a-SiOCN (11 at.% H, Si40O40N18C10H14 supercell), reaction Si-O + H2S → Si-SH + H-O of one molecule with one Si-O bond, attack on the Si of an SiO4 unit at one 1.63 Å bond chosen for a low saddle point, leaving O shared by 2 Si with a bridging angle of 156° by r2SCAN on r2SCAN+rVV10 geometries (remark: barely checked against measurements; the glass is a bond-switching model; probably about 0.2 eV too low, to judge by coupled cluster on molecules) -> barrier height ΔE‡ relative to the infinitely separated molecule and glass 1.32 eV, activation energy relative to the molecule's lowest-energy state next to the bond 1.57 eV
AlSb [F-43m], recoil event initiated on the antimony sublattice, 144-atom cell, T = 0 K, struck atom bound to 4 Al atoms, initial momentum tilted about 3° from [111] and 68° from the direction of a bonding partner, Al atom 4.6 Å forward along the recoil axis at a lateral offset of 2.3 Å by r2SCAN molecular dynamics (remark: not checked against measurements) -> stored energy of the relaxed damage for a recoil energy of 13.1 eV 6.67 eV, stored energy of the relaxed damage for a recoil energy of 14.3 eV 3.97 eV
clean W(110), I atom (bonded to 3 W of the surface) of reacted HI (split into I (on W) and H (on W)), coverage = 0.88/nm2 by PBEsol ΔSCF on r2SCAN+rVV10 geometries (remark: not checked against measurements; other products may be lower) -> I 3d5/2 BE shift (after adding the work function of the surface without adsorbates, reference: I attached to H in HI vapor) -2.32 eV
the aqueous cleavage of the Al-Sb bond of AlCl2(H2O)-SbH2 (a cluster model of AlSb) by HCl, 3 further explicit waters, etchant at 1 mol/L, its parts already together, direct path with no adduct by ωB97M-V/SMD//B3LYP-D4 (remark: this method missed its lab check; includes the metal's uptake of water; the metal may hold too few waters) -> Gibbs free energy of the reactant complex relative to the separated reactants at 25 °C 5.6 kJ/mol, Gibbs free energy of the first transition state (H transfer) relative to the separated reactants at 25 °C 40.3 kJ/mol, ΔG(intermediate) vs. separated reactants (bond intact, no new ligand on the metal except H2O, 25 °C) -71.1 kJ/mol, Gibbs energy of the second transition state relative to the separated reactants, Al–Cl forms and Al–Sb breaks, 25 °C -8.2 kJ/mol, free energy of the product complex with respect to the isolated reactants at 25 °C -89.1 kJ/mol
monoclinic-phase HfO2(-111) without adsorbates, recoil ejection of Hf from the surface, kick along the outward normal to the Hf atom, which has 6 Hf-O bonds to the surface and lies 0.91 Å below the highest atom, 1.31 nm² cell at 0 K, one trajectory after a recoil of 17.38 eV, the departing fragment being the kicked atoms with any ligands that hung on them, less any that have broken away by r2SCAN molecular dynamics -> normal-component kinetic energy of the leaving fragment at 13.65 fs 15.07 eV, normal-component kinetic energy of the leaving fragment at 25.26 fs 12.22 eV, normal-component kinetic energy of the leaving fragment at 41.1 fs 8.88 eV, normal-component kinetic energy of the leaving fragment at 58.99 fs 6.13 eV, normal-component kinetic energy of the leaving fragment at 78.66 fs 3.68 eV, normal-component kinetic energy of the leaving fragment at 108.3 fs 2.30 eV
2H-AlN, Ti-H pair (Ti_{Al}–H_{i}), charge -2, spin 1, about Cs symmetry, nucleus: Al with 4 N at 1.83 to 1.91 Å, 3.23 Å from the atom with the most spin, mean of 2 alike by r2SCAN on HSE06 geometries -> e²qQ/h of ²⁷Al -5.03 MHz, integrated spin magnetization in the atom's Voronoi volume 0.005 electrons
clean NiAl(110), ordered monolayer of the amine C18H39N (R-NH2 → RNH2*, R = octadecyl), 2-molecule cell, 3.46 molecules/nm² by r2SCAN+rVV10 on rev-vdW-DF2 geometries (remark: this kind of calculation missed its lab check; such changes were mostly too negative) -> work-function modification Δϕ due to the coating -2.59 eV
wurtzite GaN [P6_3mc], interstitial Pt atom (Pt_{i}), charge +1, spin 1/2, about C1 symmetry, nucleus: Ga with 4 N at 1.92 to 1.98 Å and 1 Pt at 2.65 Å, 2.65 Å from the atom with the most spin by r2SCAN on HSE06 geometries (remark: the sign means little, as η is near 1) -> nuclear quadrupole coupling constant (NQCC) of gallium-69 17.7 MHz
polar orthorhombic (Pca21) ZrO2 with Al on 6.25% of the cation sites and Ta on 6.25% of the cation sites, clamped to the polar phase's (001) plane at 0% biaxial strain, in its own lowest orientation, one quasi-random Zr28Al2Ta2O64 cell by r2SCAN+rVV10 -> effective coordination number of aluminum 5.7, mean bond length around Al 1.960 Å, effective coordination number of zirconium 6.6, mean bond length around Zr 2.137 Å, effective coordination number of tantalum 6.5, mean bond length around Ta 2.036 Å
Sc/H co-substituted tetragonal Hf0.5Zr0.5O2 of space group P42/nmc, with Sc on 3.12% of cation sites and H on 1.56% of anion sites, cell and ions relaxed to zero stress, single Zr16Hf15ScO63H SQS cell by HSE06 on r2SCAN+rVV10 geometries (remark: not checked against measurements) -> theoretical VBM–CBM gap (counting any defect levels) 5.61 eV
amorphous oxide with a metal composition of In:Ga:Zn = 4:1:1, O atom (bonded to 2 In, 1 Ga and 1 Zn; 3.01 Å from the defect) at an O vacancy (charge +2; the missing O was bonded to 4 In; nearest metals In at 2.2 Å, In at 2.4 Å, In at 2.5 Å, In at 2.7 Å and In at 3.6 Å) by r2SCAN meta-GGA (remark: not checked against measurements; a learned potential made the glass; without the cell's charged background, about 0.2 eV higher per unit of positive charge; with the core hole its sign may differ) -> initial-state oxygen 1s core-electron binding energy minus its mean value in the film without defects 0.18 eV, initial-state ΔBE(O 1s) vs. the same atom without the defect 0.22 eV
ZnF2(110) slab, reaction Zn* + 2 F* + 2 PEt3(g) → Zn vacancy + ZnF2(PEt3)2(g) at a top Zn atom (originally bonded to 5 F), A = 1.65 nm² per surface cell by RPBE//r2SCAN+rVV10 (remark: not checked against measurements) -> ΔE_rxn per atom removed (overall reaction) 0.62 eV